Simulation summary

With PBEsol, we obtain for rhombohedral ordered CdS₀.₅Te₀.₅ (R3̄m) a calculated VBM–CBM gap of 0.00 eV. Calculations on La2Ni2Ga3Al (Amm2) with r2SCAN+rVV10 yield an electronic density of states near the Fermi level (within about 0.2 eV) of 0.614 states/eV per atom. Calculations on orthorhombic ordered In₀.₅Ga₀.₅Se (I222) (ε_biax = +2.4% in the (001) plane) with r2SCAN yield a mean atomic volume of 26.9 Å^3/atom. With revPBE, we obtain for orthorhombic germanium monosulfide (ε_biax = -2.4% in the (100) plane) a me* of 0.24 mₑ. Calculations on rhombohedral Zn₂BiBr (R3̄m) (under an applied pressure of 2 GPa) with PBE yield a calculated VBM–CBM gap of 0.00 eV. Calculations on Ta2Nb3CN4 (P3m1) with r2SCAN (remark: doubtful: it includes the strain energy of another functional's geometry) yield a formation enthalpy of -1.17 eV per atom. Calculations on monoclinic In₄AlP₄Bi (Cm) with PBE yield a mean atomic volume of 27.5 Å^3/atom. With r2SCANh, we obtain for tetragonal titanium dioxide (P4₂/nmc) (at the lattice parameters of HfO₂) a calculated VBM–CBM gap of 2.95 eV. In the lab, unstrained TiO2 (phase not stated) shows a band gap of 3.0 eV (298 K). With PBEsol, we obtain for NaMnAs (P4/nmm) a maximum local spin moment of 3.322 μ_B. As measured, it has an ordered moment of 4.01 μB (PbFCl type, for Mn, extrapolated to 0 K). Calculations on SnTaSeTe3 (P3m1) with LDA yield an electronic density of states near the Fermi level (within about 0.2 eV) of 0.824 states/eV per atom. With PET-OMat-S (machine-learned potential), we obtain for L12 CuAu₃ a modulus of rigidity (Hill average) of 23.52 GPa, a polycrystalline Young's modulus (Hill) of 66.77 GPa, a C11 of 157.6 GPa, a C12 of 128.5 GPa, a C44 of 32.41 GPa and a Poisson's ratio from the Hill-averaged bulk and shear moduli of 0.419. Calculations on Sr2HfTiO6 (Pmm2) (+3% biaxial strain in the (001) plane) with r2SCAN yield a ⟨σ∥⟩ (tension positive) of 10.14 GPa. With PW91, we obtain for monoclinic RhCuAl₂ (C2/m) an electronic density of states near the Fermi level (within about 0.2 eV) of 0.358 states/eV per atom and an average electron speed at the Fermi level of 6.966 10⁵ m/s. With PBEsol, we obtain for tetragonal Ba₂TiTaO₆ (P4/mmm) (ε_biax = -3% in the (001) plane) a mean atomic volume of 12.6 Å^3/atom. Calculations on rock-salt HfN (Fm-3m) (at 2 GPa) with PBEsol (remark: without LO-TO splitting) yield a highest phonon wavenumber at q = 0 (without LO–TO splitting) of 517 cm-1. Calculations on monoclinic GeSi₂O₆ (C2) (uniaxially strained by +1% along [100]) with PBE yield a calculated direct band gap of 4.716 eV.